Relaxed structures from a DFT study of InMe3 adsorbed on β-Si3N4(10-10) with 4.5 NH2 and 4.5 NH per nm²

They can include metastable forms and reference structures, such as a clean host or a free molecule. Learned potentials proposed many of the starting structures, and made any amorphous part.

A slab (C3H39InN54Si36), relaxed in r2SCAN+rVV10 with the first 48 atoms held:
133
Lattice="11.5584 0 0 -1.5723 11.451 0 0 0 30" pbc="T T F"
H 10.957 0.417 5
H 8.768 2.325 5
H 6.58 4.234 5
H 4.391 6.143 5
H 2.203 8.051 5
H 0.014 9.96 5
H 4.838 0.961 6.159
H 2.649 2.869 6.159
H 0.461 4.778 6.159
H 9.831 6.686 6.159
H 7.642 8.595 6.159
H 5.454 10.504 6.159
Si 10.872 0.317 6.477
Si 8.683 2.225 6.477
Si 6.495 4.134 6.477
Si 4.306 6.042 6.477
Si 2.118 7.951 6.477
Si -0.071 9.859 6.477
N 5.232 0.477 6.955
N 9.247 0.663 6.975
N 3.044 2.386 6.955
N 7.058 2.571 6.975
N 0.855 4.294 6.955
N 4.87 4.48 6.975
N 10.225 6.203 6.955
N 2.681 6.388 6.975
N 8.037 8.111 6.955
N 0.493 8.297 6.975
N 5.848 10.02 6.955
N 9.863 10.205 6.975
N 0.355 1.511 7.179
N 9.725 3.42 7.179
N 7.536 5.328 7.179
N 5.348 7.237 7.179
N 3.159 9.145 7.179
N 0.971 11.054 7.179
Si 1.998 1.187 7.629
Si -0.191 3.095 7.629
Si 9.18 5.003 7.629
Si 6.991 6.912 7.629
Si 4.803 8.82 7.629
Si 2.614 10.729 7.629
Si 6.138 1.516 7.997
Si 3.95 3.425 7.997
Si 1.761 5.333 7.997
Si -0.427 7.242 7.997
Si 8.943 9.15 7.997
Si 6.754 11.059 7.997
N 7.254 0.606 8.946
N 5.069 2.511 8.949
N 2.873 4.412 8.946
N 0.686 6.324 8.946
N 10.058 8.234 8.943
N 7.867 10.14 8.939
N 2.119 1.275 9.36
N -0.073 3.175 9.357
N 9.294 5.079 9.357
N 7.112 6.998 9.357
N 4.93 8.91 9.359
N 2.737 10.818 9.36
Si 3.246 0.364 10.315
Si 1.058 2.271 10.315
Si 10.435 4.18 10.309
Si 8.242 6.089 10.303
Si 6.047 7.991 10.312
Si 3.861 9.903 10.312
Si 7.381 0.738 10.67
Si 5.2 2.65 10.676
Si 3.004 4.558 10.671
Si 0.819 6.469 10.672
Si 10.194 8.367 10.666
Si 7.995 10.266 10.658
N 9.022 0.393 11.124
N 4.645 4.229 11.137
N 2.456 6.139 11.136
N 0.271 8.052 11.147
N 9.63 9.944 11.134
N 6.848 2.323 11.164
N 4.169 1.432 11.29
N 1.964 3.349 11.284
N -0.234 5.268 11.28
N 9.143 7.167 11.281
N 6.953 9.066 11.309
N 4.775 10.975 11.301
N 0.165 1.244 11.407
N 9.549 3.143 11.394
N 7.348 5.068 11.387
N 5.161 6.962 11.389
N 2.974 8.87 11.384
N 0.776 10.791 11.396
Si 10.074 1.559 11.838
Si 7.919 3.509 11.844
Si -0.865 11.105 11.844
Si 5.709 5.385 11.854
Si 3.527 7.291 11.857
Si 1.345 9.209 11.864
H 7.325 8.607 12.131
H 5.118 10.534 12.144
H 4.39 1.083 12.211
H 9.357 6.824 12.208
H 2.032 3.129 12.267
H -0.132 5.018 12.254
N 9.784 1.348 13.535
N -0.992 10.786 13.539
N 7.902 3.457 13.602
N 5.641 5.099 13.559
N 3.462 7.009 13.559
N 1.311 8.957 13.573
H -0.119 3.623 13.657
H 9.561 0.409 13.827
H 7.899 7 13.768
H 8.24 2.541 13.907
H 6.955 3.64 13.942
H 4.701 5.238 13.919
H 9.688 10.427 13.881
H 2.554 7.232 13.955
H 0.434 9.273 13.976
H 6.265 5.681 14.108
H 4.176 7.479 14.102
H 2.068 9.413 14.068
H 10.418 1.774 14.197
H -0.608 11.447 14.198
H 9.484 7.523 14.347
H 0.392 5.139 14.408
C -0.235 4.253 14.543
C 8.618 6.897 14.584
In 9.234 4.812 14.976
H 0.169 3.701 15.397
H 8.159 7.292 15.494
C 8.415 3.943 16.808
H 8.611 2.868 16.851
H 7.334 4.09 16.861
H 8.857 4.396 17.698

A slab (C3H39InN54Si36), relaxed in r2SCAN+rVV10 with the first 48 atoms held:
133
Lattice="11.5584 0 0 -1.5723 11.451 0 0 0 30" pbc="T T F"
H 10.957 0.417 5
H 8.768 2.325 5
H 6.58 4.234 5
H 4.391 6.143 5
H 2.203 8.051 5
H 0.014 9.96 5
H 4.838 0.961 6.159
H 2.649 2.869 6.159
H 0.461 4.778 6.159
H 9.831 6.686 6.159
H 7.642 8.595 6.159
H 5.454 10.504 6.159
Si 10.872 0.317 6.477
Si 8.683 2.225 6.477
Si 6.495 4.134 6.477
Si 4.306 6.042 6.477
Si 2.118 7.951 6.477
Si -0.071 9.859 6.477
N 5.232 0.477 6.955
N 9.247 0.663 6.975
N 3.044 2.386 6.955
N 7.058 2.571 6.975
N 0.855 4.294 6.955
N 4.87 4.48 6.975
N 10.225 6.203 6.955
N 2.681 6.388 6.975
N 8.037 8.111 6.955
N 0.493 8.297 6.975
N 5.848 10.02 6.955
N 9.863 10.205 6.975
N 0.355 1.511 7.179
N 9.725 3.42 7.179
N 7.536 5.328 7.179
N 5.348 7.237 7.179
N 3.159 9.145 7.179
N 0.971 11.054 7.179
Si 1.998 1.187 7.629
Si -0.191 3.095 7.629
Si 9.18 5.003 7.629
Si 6.991 6.912 7.629
Si 4.803 8.82 7.629
Si 2.614 10.729 7.629
Si 6.138 1.516 7.997
Si 3.95 3.425 7.997
Si 1.761 5.333 7.997
Si -0.427 7.242 7.997
Si 8.943 9.15 7.997
Si 6.754 11.059 7.997
N 7.254 0.604 8.948
N 2.874 4.417 8.945
N 0.685 6.327 8.946
N 10.056 8.234 8.946
N 7.868 10.14 8.943
N 5.068 2.51 8.952
N 2.122 1.27 9.36
N -0.064 3.177 9.36
N 9.308 5.088 9.358
N 7.115 6.998 9.353
N 4.92 8.899 9.352
N 2.733 10.81 9.356
Si 3.245 0.352 10.311
Si 1.059 2.264 10.312
Si 10.432 4.176 10.31
Si 8.24 6.087 10.304
Si 6.043 7.984 10.304
Si 3.857 9.89 10.305
Si 7.374 0.728 10.674
Si 5.188 2.641 10.681
Si 2.999 4.553 10.671
Si 0.812 6.463 10.673
Si 10.186 8.366 10.671
Si 7.988 10.263 10.667
N 9.014 0.394 11.136
N 4.634 4.22 11.145
N 2.447 6.131 11.142
N 0.262 8.043 11.146
N 9.627 9.941 11.149
N 6.826 2.305 11.182
N 4.142 1.432 11.306
N 1.958 3.34 11.306
N -0.224 5.246 11.303
N 9.147 7.155 11.288
N 6.941 9.064 11.277
N 4.755 10.974 11.279
N 0.164 1.224 11.388
N 9.536 3.13 11.375
N 7.344 5.05 11.365
N 5.157 6.952 11.377
N 2.971 8.861 11.381
N 0.779 10.774 11.385
Si 10.087 1.551 11.823
Si 7.905 3.485 11.841
Si -0.854 11.094 11.847
Si 5.713 5.377 11.851
Si 3.527 7.284 11.854
Si 1.342 9.195 11.858
H 2.314 2.903 12.147
H 0.123 4.814 12.15
H 4.447 1.023 12.181
H 9.376 6.805 12.208
H 7.099 8.768 12.23
H 4.936 10.664 12.224
N -0.922 10.841 13.546
N 9.927 1.356 13.578
N 7.924 3.316 13.574
N 5.661 5.102 13.555
N 3.477 7.013 13.56
N 1.307 8.931 13.566
H 8.545 8.981 13.601
H 6.529 0.835 13.765
H 9.232 2.069 13.866
H 4.745 5.321 13.937
H 6.991 3.369 13.972
H 8.464 4.056 14.013
H 2.572 7.252 13.953
H 0.41 9.182 13.967
H 9.763 10.6 13.99
H 10.794 1.532 14.074
H 6.35 5.625 14.084
H 4.19 7.51 14.083
H 2.028 9.433 14.073
H -0.335 11.386 14.16
H 7.028 8.493 14.367
H 4.561 10.657 14.356
C 7.919 9.12 14.483
C 6.683 0.126 14.58
In 7.238 11.178 14.93
H 8.476 8.745 15.346
H 6.255 0.56 15.486
H 10.831 0.492 16.671
C 9.743 0.592 16.709
H 9.502 1.653 16.803
H 9.402 0.092 17.618

A slab (C3H39InN54Si36), relaxed in r2SCAN+rVV10 with the first 48 atoms held:
133
Lattice="11.5584 0 0 -1.5723 11.451 0 0 0 30" pbc="T T F"
H 10.957 0.417 5
H 8.768 2.325 5
H 6.58 4.234 5
H 4.391 6.143 5
H 2.203 8.051 5
H 0.014 9.96 5
H 4.838 0.961 6.159
H 2.649 2.869 6.159
H 0.461 4.778 6.159
H 9.831 6.686 6.159
H 7.642 8.595 6.159
H 5.454 10.504 6.159
Si 10.872 0.317 6.477
Si 8.683 2.225 6.477
Si 6.495 4.134 6.477
Si 4.306 6.042 6.477
Si 2.118 7.951 6.477
Si -0.071 9.859 6.477
N 5.232 0.477 6.955
N 9.247 0.663 6.975
N 3.044 2.386 6.955
N 7.058 2.571 6.975
N 0.855 4.294 6.955
N 4.87 4.48 6.975
N 10.225 6.203 6.955
N 2.681 6.388 6.975
N 8.037 8.111 6.955
N 0.493 8.297 6.975
N 5.848 10.02 6.955
N 9.863 10.205 6.975
N 0.355 1.511 7.179
N 9.725 3.42 7.179
N 7.536 5.328 7.179
N 5.348 7.237 7.179
N 3.159 9.145 7.179
N 0.971 11.054 7.179
Si 1.998 1.187 7.629
Si -0.191 3.095 7.629
Si 9.18 5.003 7.629
Si 6.991 6.912 7.629
Si 4.803 8.82 7.629
Si 2.614 10.729 7.629
Si 6.138 1.516 7.997
Si 3.95 3.425 7.997
Si 1.761 5.333 7.997
Si -0.427 7.242 7.997
Si 8.943 9.15 7.997
Si 6.754 11.059 7.997
N 7.252 0.603 8.944
N 5.063 2.509 8.945
N 2.874 4.417 8.945
N 0.685 6.324 8.943
N 10.053 8.232 8.942
N 7.868 10.144 8.941
N 2.122 1.262 9.359
N -0.061 3.176 9.359
N 9.309 5.085 9.359
N 7.117 6.99 9.358
N 4.924 8.897 9.361
N 2.741 10.807 9.362
Si 3.241 0.343 10.313
Si 1.055 2.253 10.312
Si 10.426 4.164 10.31
Si 8.237 6.072 10.31
Si 6.047 7.977 10.308
Si 3.858 9.889 10.316
Si 7.372 0.728 10.672
Si 5.184 2.637 10.671
Si 2.996 4.546 10.671
Si 0.808 6.455 10.668
Si 10.177 8.363 10.666
Si 7.992 10.272 10.665
N 9.006 0.393 11.145
N 4.63 4.213 11.146
N 2.443 6.125 11.142
N 0.254 8.033 11.128
N 9.625 9.94 11.139
N 6.818 2.303 11.15
N 4.149 1.42 11.294
N 1.956 3.332 11.306
N -0.23 5.241 11.306
N 9.139 7.149 11.304
N 6.953 9.056 11.293
N 4.773 10.955 11.318
N 0.163 1.214 11.378
N 9.533 3.122 11.371
N 7.344 5.033 11.374
N 5.159 6.943 11.383
N 2.969 8.854 11.393
N 0.782 10.76 11.39
Si 10.09 1.547 11.848
Si 7.905 3.458 11.848
Si 5.714 5.363 11.85
Si 3.526 7.273 11.856
Si 1.331 9.176 11.851
Si -0.853 11.089 11.854
H 2.321 2.887 12.139
H 0.146 4.788 12.129
H 9.499 6.708 12.14
H 7.306 8.625 12.137
H 5.247 10.44 12.053
H 4.46 1.017 12.168
N 1.23 8.863 13.549
N 10.03 1.283 13.557
N 7.867 3.208 13.56
N 5.661 5.091 13.556
N 3.474 7.01 13.563
N -0.919 10.815 13.559
H 5.875 1.311 13.765
H 9.124 1.545 13.937
H 4.741 5.274 13.943
H 0.295 9.054 13.9
H 9.731 11.05 13.948
H 6.961 3.454 13.951
H 2.579 7.266 13.97
H 6.971 10.201 13.988
H 10.744 1.78 14.077
H 8.579 3.726 14.061
H 6.34 5.623 14.088
H 4.221 7.431 14.099
H 6.286 8.565 14.117
H 1.879 9.368 14.142
H -0.205 11.294 14.094
H 4.241 0.863 14.334
C 5.304 0.881 14.586
C 6.385 9.531 14.617
In 4.43 10.347 15.094
H 5.421 1.526 15.461
H 6.92 9.368 15.556
H 3.185 8.121 16.237
C 3.188 9.186 16.465
H 2.158 9.542 16.497
H 3.614 9.308 17.466

A slab (H30N54Si36), relaxed in r2SCAN+rVV10 with the first 48 atoms held:
120
Lattice="11.5584 0 0 -1.5723 11.451 0 0 0 26" pbc="T T F"
H 10.957 0.417 5
H 8.768 2.325 5
H 6.58 4.234 5
H 4.391 6.143 5
H 2.203 8.051 5
H 0.014 9.96 5
H 4.838 0.961 6.159
H 2.649 2.869 6.159
H 0.461 4.778 6.159
H 9.831 6.686 6.159
H 7.642 8.595 6.159
H 5.454 10.504 6.159
Si 10.872 0.317 6.477
Si 8.683 2.225 6.477
Si 6.495 4.134 6.477
Si 4.306 6.042 6.477
Si 2.118 7.951 6.477
Si -0.071 9.859 6.477
N 5.232 0.477 6.955
N 9.247 0.663 6.975
N 3.044 2.386 6.955
N 7.058 2.571 6.975
N 0.855 4.294 6.955
N 4.87 4.48 6.975
N 10.225 6.203 6.955
N 2.681 6.388 6.975
N 8.037 8.111 6.955
N 0.493 8.297 6.975
N 5.848 10.02 6.955
N 9.863 10.205 6.975
N 0.355 1.511 7.179
N 9.725 3.42 7.179
N 7.536 5.328 7.179
N 5.348 7.237 7.179
N 3.159 9.145 7.179
N 0.971 11.054 7.179
Si 1.998 1.187 7.629
Si -0.191 3.095 7.629
Si 9.18 5.003 7.629
Si 6.991 6.912 7.629
Si 4.803 8.82 7.629
Si 2.614 10.729 7.629
Si 6.138 1.516 7.997
Si 3.95 3.425 7.997
Si 1.761 5.333 7.997
Si -0.427 7.242 7.997
Si 8.943 9.15 7.997
Si 6.754 11.059 7.997
N 7.251 0.603 8.945
N 5.066 2.509 8.948
N 2.871 4.415 8.944
N 0.684 6.324 8.945
N 10.055 8.233 8.947
N 7.867 10.141 8.943
N 2.123 1.266 9.36
N -0.065 3.173 9.358
N 9.307 5.081 9.357
N 7.121 6.998 9.355
N 4.932 8.906 9.358
N 2.743 10.812 9.358
Si 3.241 0.345 10.309
Si 1.05 2.252 10.311
Si 10.42 4.156 10.311
Si 8.23 6.066 10.304
Si 6.041 7.974 10.306
Si 3.855 9.887 10.308
Si 7.362 0.73 10.671
Si 5.188 2.634 10.679
Si 2.988 4.537 10.671
Si 0.801 6.446 10.672
Si 10.172 8.352 10.674
Si 7.982 10.254 10.668
N 8.993 0.374 11.137
N 4.618 4.204 11.146
N 2.433 6.112 11.147
N 0.246 8.021 11.149
N 6.824 2.303 11.17
N 9.614 9.928 11.152
N 4.149 1.414 11.308
N 1.952 3.322 11.308
N 7.323 5.023 11.34
N -0.241 5.234 11.302
N 9.126 7.142 11.307
N 6.941 9.045 11.316
N 4.759 10.957 11.312
N 0.152 1.211 11.375
N 9.53 3.105 11.367
N 5.144 6.931 11.355
N 2.96 8.841 11.36
N 0.772 10.751 11.364
Si 10.072 1.529 11.818
Si 5.705 5.359 11.836
Si 3.519 7.266 11.84
Si 1.333 9.176 11.841
Si -0.856 11.084 11.844
Si 7.91 3.483 11.872
H 4.532 0.952 12.123
H 2.33 2.87 12.131
H 9.479 6.695 12.145
H 7.368 8.552 12.091
H 5.188 10.462 12.085
H 0.085 4.817 12.164
N 9.966 1.203 13.518
N 5.673 5.101 13.54
N 3.483 7.012 13.55
N 7.966 3.482 13.582
N 1.294 8.917 13.55
N -0.881 10.824 13.556
H 9.077 0.918 13.898
H 4.776 5.343 13.947
H 2.582 7.261 13.946
H 0.387 9.152 13.942
H 8.638 2.888 14.033
H 9.778 11.07 13.953
H 7.095 3.565 14.085
H 6.41 5.574 14.05
H 4.205 7.51 14.057
H 2.002 9.432 14.061
H -0.164 11.334 14.058
H 10.499 1.745 14.183

The free adsorbate (C3H9In), relaxed in r2SCAN+rVV10:
13
C3H9In
In 0.005 0.008 0.002
C -0.816 1.866 -0.755
H -0.058 2.47 -1.253
H -1.265 2.447 0.051
H -1.604 1.644 -1.478
C -1.079 -1.124 1.502
H -2.145 -0.899 1.484
H -0.696 -0.863 2.491
H -0.936 -2.196 1.364
C 1.901 -0.737 -0.742
H 2.338 -1.47 -0.064
H 1.743 -1.222 -1.708
H 2.61 0.077 -0.894
